PET-MAD-S 1.6 (machine-learned potential) run on Cs2TeICl5 (I4mm) (remark: doubtful: the cell and its end members may not have kept one structure) finished: ΔE_mix vs. Fm-3m Cs2TeI6 and Fm-3m Cs2TeCl6 = 15.11 meV atom⁻¹
r²SCAN run on orthorhombic Cs2TeI3Cl3 (Fmm2) (remark: doubtful: the cell and its end members may not have kept one structure) finished: ΔE_mix vs. Fm-3m Cs2TeI6 and Fm-3m Cs2TeCl6 = 25.23 meV atom⁻¹